Computed values

r²SCAN gives Sr$_7$Hf(BO$_3$)$_6$ (R-3) a rms displacement at 298 K (Sr, c) of 0.093 Å, a rms displacement at 298 K (Sr, perpendicular to c) of 0.098 Å, a rms displacement at 298 K (Hf, c) of 0.062 Å, a rms displacement at 298 K (Hf, perpendicular to c) of 0.071 Å, a rms displacement at 298 K (B, c) of 0.084 Å and a rms displacement at 298 K (B, perpendicular to c) of 0.086 Å.